Calculated properties

compound, space group, case, theory, result
Cs₂K₂Mg₄SbP₃, "I4mm, #107", on the lattice of Cs2K2Mg4SbAs3, PET-OMat-S (machine-learned potential), frequency of the lowest Γ-point optical mode (negative values denote imaginary frequencies) 32.22 1/cm
SnPbGe₃Si₃, "Pm, #6", -, GFN1-xTB (tight binding), frequency of the lowest Γ-point optical mode (negative values denote imaginary frequencies) -26.67 1/cm
Pt₅Mg, "P4/mmm, #123", -, DFT-r2SCAN, frequency of the lowest Γ-point optical mode (negative values denote imaginary frequencies) 47.12 1/cm
Cu₃Sn, "Pm3̄m, #221", -, optB88-vdW, frequency of the lowest Γ-point optical mode (negative values denote imaginary frequencies) 88.70 1/cm
CsAgPo, "P4/nmm, #129", +3% biaxial strain in the (001) plane, DFT-HSE06, frequency of the lowest Γ-point optical mode (negative values denote imaginary frequencies) 26.03 1/cm
YZrBi, P4/nmm, -, SevenNet-0 (machine-learned potential), frequency of the lowest Γ-point optical mode (negative values denote imaginary frequencies) 49.18 1/cm
PbSe₂, "I4/mcm, #140", +1.5% uniaxial strain along [100], GFN1-xTB (tight binding), frequency of the lowest Γ-point optical mode (negative values denote imaginary frequencies) 40.10 1/cm
Cu2HgSiSTe2Se, Cm, +2.4% shear strain between [001] and [010], SOGGA, frequency of the lowest Γ-point optical mode (negative values denote imaginary frequencies) 20.84 1/cm
3R-WS2, R3m, -, HSE06+D3, frequency of the lowest Γ-point optical mode (negative values denote imaginary frequencies) 309.8 1/cm
Ba₂Fe₂OS₂F₂, "I4/mmm, #139", -, DFT-PBEsol, frequency of the lowest Γ-point optical mode (negative values denote imaginary frequencies) 52.66 1/cm
BaAg₂Se₂, "I4₁/amd, #141", -, DFT-r2SCAN, frequency of the lowest Γ-point optical mode (negative values denote imaginary frequencies) 16.36 1/cm
WTiPd₄, "P4/mmm, #123", -, DFT-PBEsol, frequency of the lowest Γ-point optical mode (negative values denote imaginary frequencies) 72.67 1/cm; basal-plane ρe-ph at 300 K 13.82 micro-ohm cm; phonon resistivity ρph parallel to c at T = 300 K 39.72 micro-ohm cm; electron-phonon interaction constant lambda 0.422; mean free path of electrons at 300 K 6.212 nm
Ti₄Pt₃Cu, "Pmmm, #47", -, EAM (force field), frequency of the lowest Γ-point optical mode (negative values denote imaginary frequencies) 68.14 1/cm
SrAl₂Se₄, "I422, #97", -, DFT-r2SCAN, "frequency of the lowest Γ-point optical mode (negative values denote imaginary frequencies) 48.88 1/cm; κl,avg (300 K) 2.201 W/(m·K); lattice thermal conductivity κ⊥ (normal to c) at 300 K 1.163 W/(m·K); lattice thermal conductivity in the c direction at 300 K 4.279 W/(m·K); average lattice thermal conductivity of the isotopically pure crystal at 300 K 2.237 W/(m·K)"
HgZn₃S₂Te₂, "P3m1, #156", -, Stillinger-Weber (force field), frequency of the lowest Γ-point optical mode (negative values denote imaginary frequencies) 37.90 1/cm
Be₂F₃I, "Cm, #8", -, PET-MAD-S 1.6+D3(BJ) (machine-learned potential), frequency of the lowest Γ-point optical mode (negative values denote imaginary frequencies) 64.13 1/cm